PET-OMAD-S (machine-learned potential) gives hexagonal AlB5P6 (No. 187) (remark: doubtful: it includes the strain energy of another functional's geometry) a formation energy per atom of 0.37 eV atom⁻¹.
PET-OMAD-S (machine-learned potential) gives Al3PAs2 (P3m1) a min. optical phonon freq. at Γ (imag. as negative) of 60.20 1/cm.
LDA predicts that tetragonal HfGeO4 (No. 115) (remark: doubtful) has a harmonic mean of the directional hole effective masses of 1.657 m₀.
HSE06@PBE gives orthorhombic WHfSi2O8 (No. 44) (+1% biaxial strain in the (001) plane) a calculated minimum direct band gap of 1.491 eV.
Stillinger-Weber (force field) gives trigonal ordered Hg0.25Zn0.75S (No. 156) (+2.25% shear strain between [1-100] and [11-20]) (remark: doubtful) an E(ε) − E(0) of 0.925 meV/atom and a shearing stress (τ) of 0.623 GPa.
r2SCAN gives tetragonal LiFeNbO4 (No. 95) a largest local spin magnetic moment μ_spin of 3.600 Bohr magnetons.
rigid-ion Morse (force field) predicts that SnGeSi2O8 (P2/m) (+2.4% biaxial strain in the (001) plane) has a V/N of 9.7 Å3/atom.
PBE predicts that rhombohedral ordered NaTa0.5Nb0.5O3 (No. 146) has a cell length a of 5.543 angstrom, a c of 13.84 angstrom, a crystallographic density Dx of 5.626 g/cm³, a mean NN distance of 2.022 angstrom, a shortest bond length from Ta to its first coordination sphere of 1.917 angstrom and a longest Ta–neighbour distance in the first coordination sphere of 2.097 angstrom.